DFT results

TiMoAl6 in C2/m | PET-OMat-S (machine-learned potential) | VRH shear modulus G 88.72 GPa | E_VRH 213.8 GPa
BaSr2Hg3 in P-3m1, no. 164 | SevenNet-l3i5 (machine-learned potential) | VRH shear modulus G 13.21 GPa | E_VRH 33.77 GPa | highest Gamma-point phonon wavenumber of the calculated cell 101.1 cm^-1 | formation energy referenced to the Pm-3m phases of SrHg and BaHg 7.567 meV/atom | Poisson's ratio (Hill) 0.278 | longitudinal wave speed c_L in a polycrystal 2.417 km/s
V6As5P in P-62m, no. 189 | PET-OMat-S (machine-learned potential) | VRH shear modulus G 88.63 GPa | E_VRH 220.9 GPa | highest Gamma-point phonon wavenumber of the calculated cell 354.7 cm^-1 | formation energy referenced to the P63/mmc phases of VP and VAs 2.055 meV/atom
MoW2O9 in Cmmm | PET-MAD-S 1.6 (machine-learned potential) | VRH shear modulus G 111.0 GPa | E_VRH 272.6 GPa | highest Gamma-point phonon wavenumber of the calculated cell 930.0 cm^-1 | Poisson's ratio (Hill) 0.229 | longitudinal wave speed c_L in a polycrystal 7.474 km/s | isotropic aggregate V_S 4.434 km/s